Computed values

According to DFT (PBEsol), a neutral Co vacancy in HfCoNi4 [F-43m] (24-atom cell, from the pure elements) has a defect formation energy of 1.30 eV.

According to DFT (r2SCAN), a rubidium atom occupying a potassium lattice site in K$_{2}$CoS$_{2}$ [Ibam, #72] (1 in every 12 substituted) (remark: not the ground state) has a ΔE_sub of 0.04 eV.

According to hybrid DFT (HSE06), a neutral N vacancy (site 4 of 7) in In2Ga2Al3N7 [R3m] (42-atom cell) has a calculated largest gap near EF of 2.010 eV and a calculated ε(lowest unoccupied) − ε(highest occupied) of 0.000 eV.

At the hybrid DFT (HSE06) level, the (11-20) facet of InGa4PAs4 [#160] (6.0 Å thin film) shows a calculated lowest direct bandgap of 1.214 eV.

At the hybrid DFT (HSE06) level, the (010) facet of Rb2PdO2 [#71] (12.3 Å thin film) shows a surface energy of 0.74 J/m^2.

According to MACE-MPA-0 (machine-learned potential), the (11-20) facet of Sn3SeTe2 [#164] (8.7 Å thin film) has a surface energy of 0.17 J/m^2.

According to vdW-DF2, germanium incorporated on the silicon sublattice (Ge_Si) (5-fold site) in SrCuSi3 [#107] (1 of 27 replaced) has a ΔE_sub of -0.10 eV.

According to r2SCAN+rVV10, the (001) facet of FeTeO3F [#14] (6.2 Å thin film) (remark: not the ground state) has a net magnetic moment μ of 0.83 μ_B/atom.

At the DFT (PBEsol) level, BaNbRhAs2 [#119] shows a D(E) averaged from about 0.2 eV below to about 0.2 eV above EF of 0.776 states/eV per atom, a G_VRH of 22.43 GPa, an E_VRH of 61.33 GPa, an elastic stiffness c11 of 108.0 GPa, an elastic stiffness c12 of 81.75 GPa and an elastic stiffness c13 of 59.61 GPa.

At the GFN1-xTB (tight binding) level, Ti8PbO9 [#160] (dopants close together) (remark: doubtful: it includes the strain energy of another functional's geometry) shows a pair interaction energy (negative = attractive) of 0.036 eV.

At the LAK level, the (11-20) facet of LiSn3BiTe5 [#160] (8.8 Å thin film) shows a calculated lowest direct bandgap of 0.882 eV.

According to DFT (PBEsol), Pt5Pd3 [#166] has a D(E) averaged from about 0.4 eV below to about 0.4 eV above EF of 1.580 states/eV per atom.

According to DFT (r2SCAN), the (11-20) facet of TiPdGe [#186] (4.2 Å thin film) has a calculated bandgap of 0.00 eV.

According to hybrid DFT (HSE06), the (100) facet of Cs2CdGeTe4 [#121] (9.0 Å thin film) has a mean nearest-neighbour distance of 2.921 Å, a film thickness t from the outermost nuclear positions of 7.513 Å and a closest atom–atom distance of 2.596 Å.

According to optPBE-vdW, Mg3Y3PtGa2 [#157] has a D(E) averaged from about 0.4 eV below to about 0.4 eV above EF of 0.742 states/eV per atom.

According to hybrid DFT (HSE06), a (110) surface slab of ThAu2In (approximately 12 Å thick, with Pd on the outermost Au sites) has a calculated bandgap of 0.00 eV.

At the MACE-MPA-0 (machine-learned potential) level, Fe6Ni8AlGa [#65] shows a polycrystalline shear wave velocity of 3.173 km s⁻¹ and a Debye temperature derived from elastic moduli of 465.0 K.

According to DFT (r2SCAN), phosphorus incorporated on the selenium sublattice (P_Se) in InSbSe2 [#166] (1 of 14 replaced) has a calculated ε(lowest unoccupied) − ε(highest occupied) of 0.000 eV.

According to rMS-RPBEl, hydrogen incorporated on the nitrogen sublattice (H_N) in V3PtN [#221] (1 of 7 replaced) has a D(E) averaged from about 0.4 eV below to about 0.4 eV above EF of 0.866 states/eV per atom.

At the DFT (r2SCAN) level, the (001) surface of CdGa2GeO6 [C2/c] (7.9 Å film) shows a calculated lowest direct bandgap of 1.666 eV.

According to hybrid DFT (HSE06), lanthanum incorporated on the yttrium sublattice (La_Y) (site 2 of 2) in CaY2ZrO6 [#146] (1 of 8 replaced) has a calculated largest gap near EF of 6.145 eV and a calculated ε(lowest unoccupied) − ε(highest occupied) of 6.145 eV.

At the DFT (PBEsol) level, tin incorporated on the aluminum sublattice (Sn_Al) in β-Al2TiO5 (1 of 12 replaced) shows a calculated largest gap near EF of 3.184 eV and a calculated ε(lowest unoccupied) − ε(highest occupied) of 0.000 eV.

At the DFT (PBEsol) level, a (101) surface slab of Nb2Pt (film thickness ~12 Å) shows a D(E) averaged from about 0.2 eV below to about 0.2 eV above EF of 1.145 states/eV per atom.

According to DFT (r2SCAN), the (11-20) facet of InGa4As2Sb3 [#160] (6.4 Å thin film) has a mean nearest-neighbour distance of 2.560 Å, a film thickness t from the outermost nuclear positions of 4.901 Å and a closest atom–atom distance of 2.416 Å.